[r2SCAN meta-GGA] H at an interstitial site in amorphous Sn-Zn oxide (Sn:Zn = 1:1 at. ratio), mean over O[3Sn+1Zn] environments (remark: a learned potential made the glass; not checked against measurements): energy relative to the average O site (charge +1) = 0.26 eV